Calculations on orthorhombic AgBr$_4$Cs$_2$Cu [Fddd, #70] with r2SCAN+rVV10 yield a nearest neighbours (Cu–Br) of 2.51 Å, a nearest neighbours (Ag–Br) of 2.66 Å and a nearest neighbours (Cs–Br) of 3.50 Å.